DFT results

Crystal	System	Functional	Remark	Activation energy E_a with respect to the adsorbed reactant state [eV]	ΔE_TS vs. isolated reactants [eV]	Reverse activation energy relative to the adsorbed products [eV]
(101) surface of α-cristobalite SiO2 with a single-silanol density of 4.9 nm⁻²	etch step (*CH2)SiF3 + HF(g) → *CH3 + SiF4(g) (HF breaking the last Si-C back bond), 1.63 nm² cell	RPBE//r2SCAN+rVV10	r2SCAN+rVV10 missed its lab check on barriers	2.05	1.68	2.89